CH₃CH₂OH* → CH₃CHOH* + H* on EtCp-precovered Ru(0001) (1.9 EtCp/nm²), supercell area of 1.59 nm² by harmonic transition-state theory on rev-vdW-DF2 (remark: this method missed its lab check on clean surfaces' barriers) => log₁₀ of the forward rate constant kf (s⁻¹) at 200 °C 3.8, log₁₀ of the forward rate constant kf (s⁻¹) at 300 °C 5.4, log₁₀ of the forward rate constant kf (s⁻¹) at 400 °C 6.5, log10 of the reverse rate constant in s⁻¹ at 300 °C, per site at unit coverages 2.8, log10 of the reactive sticking probability at 300 °C, assuming no blocking by the layer -6.0
pristine (111) face of Cu₂O, ordered monolayer of the alcohol C10H5F17O (R-OH → RO* + H*, R = 1H,1H,2H,2H-perfluorodecyl, H* on a surface anion), coverage 1.61 molecules nm⁻², 1 per surface cell by r2SCAN+rVV10 on rev-vdW-DF2 geometries (remark: not checked against measurements; a non-stoichiometric surface may be more stable; protons moved, so the layer isn't quite the equation's product; includes a rearrangement of the surface; the reference surface relaxed to a lower form) => ΔE_rxn per molecule (vs uncoated surface + gas, negative if favourable) -2.06 eV
gas-phase reaction SiH3(NsBu2) → SiH2(NsBu2) + H by a collision-limit estimate on PBE0-D3(BJ) (remark: not checked against measurements) => upper limit of log10 k∞ (k∞ in s⁻¹) at 200 °C -22.0, upper limit of log10 k∞ (k∞ in s⁻¹) at 300 °C -15.2, upper limit of log10 k∞ (k∞ in s⁻¹) at 400 °C -10.4
bare (110) face of molybdenum, reaction HfCl4 → HfCl3* + Cl* at a full inhibitor layer of butanethiol (bound by BuSH → C4H9S* + ½ H2; 5.9 per nm²), surface cell area 1.54 nm² by optB88-vdW//r2SCAN+rVV10 (remark: not checked against measurements; the inhibitors move aside, over an unknown barrier; the top may be a constrained point on the way into the layer) => transition-state energy referenced to the reactants at infinite separation 2.97 eV, shift of the transition-state energy by the inhibitor, inhibited less uninhibited surface, each at its best site 5.72 eV
clean α-Al₂O₃(0001), intact adsorbed Ti(OiPr)4, surface coverage 0.73 nm⁻² by r2SCAN on r2SCAN+rVV10 geometries => adsorbate-induced vacuum level shift relative to the adsorbate-free surface -0.88 eV
symmetric tilt boundary on the (303̄2) plane of hcp zirconium, rotation axis [12̄10] by r2SCAN + Landauer transport (remark: this method missed its lab check; a lower structure may exist; may depend on the cell's size) => area-normalized resistance 2.21 fΩ m², average electron reflection coefficient 52.3 %, Landauer conductance per unit area 0.2369 ×10¹⁵ S/m²
a-In–Ga–Zn–O with cation ratio In:Ga:Zn = 1:2:1, O atom (bonded to 2 In and 2 Zn; 3.42 Å from the defect) at an O vacancy holding one H (charge +1; as H on metal; the missing O was bonded to 3 In and 1 Ga; nearest metals In at 1.9 Å, In at 2.5 Å, In at 2.6 Å, Ga at 2.7 Å and Zn at 3.0 Å) by HSE06 on r2SCAN geometries (remark: such values missed their lab check; a learned potential made the glass; includes a lasting rearrangement of the glass) => ¹⁷O quadrupole coupling C_Q (eQV_zz/h) -1.65 MHz
bare Rh(111), surface Rh atom (bonded to 9 Rh, and to W of the adsorbate; 0.1 Å above the adsorbate-free surface's top heavy atom) beside intact adsorbed WF6, coverage 1.01 per nm² by r2SCAN+rVV10 => shortest Rh-Rh bond distance 2.69 angstrom, longest Rh-Rh bond distance 2.75 angstrom, interatomic distance of the Rh-W bond (substrate to adsorbate) 2.35 angstrom
slab model of the orthorhombic Pca21 ZrO₂ (011) surface (free-standing, 8 cation layers), polar along c, F⁻ addition (positive face) paired with O-to-F exchange (negative face), 2 of each per cell, in-plane area 38 Å² by HSE06 on r2SCAN+rVV10 geometries (remark: not checked against measurements) => bulk energy of the parent phase with respect to monoclinic P21/c bulk 62.7 meV per cation
SiH adlayer on the Mo/Si-terminated (110) surface of tetragonal MoSi₂, supercell area of 1.25 nm² by rev-vdW-DF2 => work function at a coverage of 8.0 per nm² 4.51 eV, average net Bader charge on each adsorbate at 8.0 nm^-2 -0.07 e, work function at a coverage of 12.0 per nm² 4.64 eV, average net Bader charge on each adsorbate at 12.0 nm^-2 -0.04 e, work function at a coverage of 12.8 per nm² 4.70 eV, average net Bader charge on each adsorbate at 12.8 nm^-2 -0.05 e
gas-phase ion-pair dissociation e⁻ + TaClBr → TaBr⁺ + Cl⁻ + e⁻ by CCSD(T)//ωB97X-D3(BJ) (remark: not checked against measurements; a ground state's spin is unsure) => thermodynamic threshold (T = 0 K) 8.98 eV
a free-standing (001) film of 6 cation layers cut from monoclinic (P21/c) Hf0.5Zr0.5O2, Hf and Zr in alternate planes, with 2 HF taken up on each face per 27 Å² cell by LDA on r2SCAN+rVV10 geometries (remark: not checked against measurements; sensitive to the arrangement of H) => magnitude of the vacuum-level offset between the two faces 1.14 eV
beta-Si₃N₄ (space group P6₃/m), defect pair of substitutional phosphorus on the silicon site and substitutional phosphorus on the silicon site (P_Si–P_Si), q = -2, point group C1 by HSE06 at r2SCAN's lattice (remark: further local modes may be missing) => smallest bond length r(P–N) at the defect centre 1.531 angstrom
tetragonal Sc₂RuIn (space group P4/mmm), r2SCAN lattice parameters and atomic positions by PBEsol => ρλ along the a axis at constant λ 22.6 ×10⁻¹⁶ Ω m², product of bulk resistivity and electron mean free path for current along c, with constant mean free path 12.1 ×10⁻¹⁶ Ω m², ρ0λ from the directionally averaged conductivity in the constant-mean-free-path approximation 17.5 ×10⁻¹⁶ Ω m²
gaseous butanol (BuOH), C atom (bonded to 2 H and 2 C; C-C 1.52 Å), isolated molecule by RPBE ΔSCF on r2SCAN+rVV10 geometries => vacuum-referenced C 1s core-level binding energy calibrated against one experimental peak 290.36 eV, C 1s chemical shift referenced to the carbon atom bonded to 4 H in the free CH₄ molecule -0.48 eV
HfO₂ (amorphous, 6.7 surface OH per nm²), C atom (bonded to 3 H and C) of intact adsorbed BuNH2, surface coverage 0.84 nm⁻² by PBEsol ΔSCF on r2SCAN+rVV10 geometries (remark: not checked against measurements; one small patch, and a learned potential made the glass) => core-level C 1s binding-energy shift (relative to C bonded to 3 H and C in gaseous BuNH2) -0.77 eV